{"compound": "bare (110) face of molybdenum", "system": "reaction Mo(PhEt)2 → Mo(PhEt)* + PhEt* (Mo(PhEt)2 = bis(ethylbenzene)molybdenum) at a full inhibitor layer of acetylacetone (enol) (bound by Hacac → C5H7O2* + ½ H2; 3.3 per nm²), less one molecule per cell,, 1.54 nm² surface unit cell", "method": "rev-vdW-DF2//r2SCAN+rVV10", "remark": "not checked against measurements; from a constrained structure, not a true saddle; the top may be a constrained point on the way into the layer", "saddle-point energy relative to the isolated reactants [eV]": 2.15}
{"compound": "a-HfO₂ slab with 6.7 surface OH per nm²", "system": "reaction GaCl3 → GaCl2* + Cl* at a full inhibitor layer of (dimethylamino)trimethylsilane (bound by SiMe3(NMe2) + H* → SiC3H9* + C2H7N; 2.5 per nm²), 1.19 nm² surface unit cell", "method": "HSE06-D3(BJ)//r2SCAN+rVV10", "remark": "not checked against measurements; one patch of a glass that a learned potential made", "saddle-point energy relative to the isolated reactants [eV]": -0.76, "activation barrier relative to the adsorbed state [eV]": 1.31, "increase in TS energy caused by the inhibitor, relative to the uninhibited surface, each at its best site [eV]": 1.06, "ΔE_rxn (separated reactants → adsorbed products) [eV]": -0.79}
{"compound": "bare (110) face of tungsten", "system": "reaction Ru(acac)3 → C15H20O6Ru* + H* (by C-H scission; Ru(acac)3 = tris(acetylacetonato)ruthenium), 1.48 nm² surface unit cell", "method": "rev-vdW-DF2//r2SCAN+rVV10", "remark": "r2SCAN+rVV10 missed its lab check on barriers; a lower path may exist; crowded by its periodic images", "saddle-point energy relative to the isolated reactants [eV]": -5.08}
{"compound": "bare TiN(100)", "system": "reaction [C7H8N]* + MoO2Cl2 → Cl* + [C7H8N]MoO2Cl at a full inhibitor layer of p-toluidine (bound by toluidine → C7H8N* + ½ H2; 5.6 per nm²), 1.78 nm² cell", "method": "rev-vdW-DF2//r2SCAN+rVV10", "remark": "not checked against measurements; other bonds change too; the top may be a constrained point on the way into the layer", "saddle-point energy relative to the isolated reactants [eV]": 4.78}
{"compound": "a-SiO₂ slab with 4.1 surface OH per nm²", "system": "reaction [C7H5O2]* + HfCl4 → Cl* + [C7H5O2]HfCl3 at a full inhibitor layer of benzoic acid (bound by PhCOOH + OH* → C7H5O2* + H2O; 3.4 per nm²), 1.45 nm² surface unit cell", "method": "optB88-vdW//r2SCAN+rVV10", "remark": "not checked against measurements; an unconfirmed saddle; one patch of a glass that a learned potential made; the slab has a lower form", "saddle-point energy relative to the isolated reactants [eV]": 0.11, "activation barrier relative to the adsorbed state [eV]": 1.16}
{"compound": "Ru(0001) with a (2×2) overlayer of 0.25 ML O in hcp hollow sites", "system": "reaction Ru(tmm)(CO)3 → Ru(tmm)(CO)2* + CO* (Ru(tmm)(CO)3 = tricarbonyl(trimethylenemethane)ruthenium) at a full inhibitor layer of aniline (bound by aniline → C6H6N* + ½ H2; 4.0 per nm²), less one molecule per cell,, 1.76 nm² surface unit cell", "method": "optB88-vdW//r2SCAN+rVV10", "remark": "not checked against measurements; a higher saddle may lie on the way; from a constrained structure, not a true saddle; the top may be a constrained point on the way into the layer", "saddle-point energy relative to the isolated reactants [eV]": -0.34, "increase in TS energy caused by the inhibitor, relative to the uninhibited surface, each at its best site [eV]": 1.81}
{"compound": "bare (0001) face of cobalt", "system": "reaction HfCp2Cl2 → Hf(C5H5)2Cl* + Cl* (HfCp2Cl2 = dichlorobis(cyclopentadienyl)hafnium), 0.84 nm² surface unit cell", "method": "RPBE//r2SCAN+rVV10", "remark": "r2SCAN+rVV10 missed its lab check on barriers; a higher saddle may lie on the way; crowded by its periodic images", "saddle-point energy relative to the isolated reactants [eV]": 1.41}
{"compound": "a-Al₂O₃ slab with 7.2 surface OH per nm²", "system": "reaction MoCl5 → MoCl4* + Cl* at a full inhibitor layer of octylphosphonic acid (bound by OctPO3H2 → OctPO3H2*; 4.5 per nm²), 1.11 nm² surface unit cell", "method": "HSE06-D3(BJ)//r2SCAN+rVV10", "remark": "not checked against measurements; from a constrained structure, not a true saddle; one patch of a glass that a learned potential made; the reference layer relaxed to a lower form; the slab has a lower form", "saddle-point energy relative to the isolated reactants [eV]": 4.46, "activation barrier relative to the adsorbed state [eV]": 5.08, "increase in TS energy caused by the inhibitor, relative to the uninhibited surface, each at its best site [eV]": 6.42}
{"compound": "amorphous WO₃ with 4.1 OH/nm² (model of the native oxide on W)", "system": "reaction O-H* + Mo(PhEt)2 → O-Mo(PhEt)(PhEt·H)* (Mo(PhEt)2 = bis(ethylbenzene)molybdenum), 1.46 nm² surface unit cell", "method": "optB88-vdW//r2SCAN+rVV10", "remark": "r2SCAN+rVV10 missed its lab check on barriers; a lower path may exist; a spin crossing wasn't calculated; one patch of a glass that a learned potential made; the path was followed in a higher electronic state", "saddle-point energy relative to the isolated reactants [eV]": -0.90}
{"compound": "amorphous MoO₃ with 4.1 × 10¹⁴ OH/cm² (model of Mo native oxide)", "system": "reaction [C2H5O]* + MoO2Cl2 → Cl* + [C2H5O]MoO2Cl at a full inhibitor layer of ethanol (bound by EtOH + OH* → C2H5O* + H2O; 3.4 per nm²), less one molecule per cell,, 1.46 nm² surface unit cell", "method": "ωB97M-V//r2SCAN+rVV10", "remark": "not checked against measurements; from a constrained structure, not a true saddle; one patch of a glass that a learned potential made; the constraint may raise the top; the products lie above the transition state", "saddle-point energy relative to the isolated reactants [eV]": -0.60}
{"compound": "bare TiSi₂(001) in the C54 phase", "system": "reaction [C2H5O]* + Hf(NMe2)4 → NMe2* + [C2H5O]Hf(NMe2)3 (Hf(NMe2)4 = tetrakis(dimethylamido)hafnium) at a full inhibitor layer of ethanol (bound by EtOH → C2H5O* + H*; 5.1 per nm²), less one molecule per cell,, 1.57 nm² surface unit cell", "method": "r2SCAN+rVV10", "remark": "not checked against measurements; a lower path may exist; from a constrained structure, not a true saddle; the slab has a lower form", "saddle-point energy relative to the isolated reactants [eV]": 0.95, "activation barrier relative to the adsorbed state [eV]": 1.78}
{"compound": "a-Si₃N₄ with 4.3 NH₂/nm² and 4.3 NH/nm²", "system": "reaction N-H* + Hf(NMe2)4 → N-Hf(NMe2)3* + HNMe2 (Hf(NMe2)4 = tetrakis(dimethylamido)hafnium) at a full inhibitor layer of (3-aminopropyl)triethoxysilane (bound by APTES → SiC9H22NO3* + H*; 1.7 per nm²), less one molecule per cell,, 1.16 nm² surface unit cell", "method": "rev-vdW-DF2//r2SCAN+rVV10", "remark": "not checked against measurements; its edge-sharing tetrahedra may be unusually reactive; one patch of a glass that a learned potential made; the slab has a lower form", "saddle-point energy relative to the isolated reactants [eV]": -0.46, "activation barrier relative to the adsorbed state [eV]": 0.27, "increase in TS energy caused by the inhibitor, relative to the uninhibited surface, each at its best site [eV]": 0.18, "ΔE_rxn (separated reactants → adsorbed products) [eV]": -0.61, "energy of the separated products relative to the separated reactants [eV]": -0.88}
{"compound": "bare (111) face of copper", "system": "reaction [C6H6N]* + Hf(MeCp)2Me(OMe) → Me* + [C6H6N]Hf(MeCp)2(OMe) (Hf(MeCp)2Me(OMe) = methoxo(methyl)bis(methylcyclopentadienyl)hafnium) at a full inhibitor layer of aniline (bound by aniline → C6H6N* + ½ H2; 5.4 per nm²), less one molecule per cell,, 1.48 nm² surface unit cell", "method": "rev-vdW-DF2//r2SCAN+rVV10", "remark": "not checked against measurements; a surface atom is drawn up, over an unknown barrier; from a constrained structure, not a true saddle; the top may be a constrained point on the way into the layer", "saddle-point energy relative to the isolated reactants [eV]": 1.75}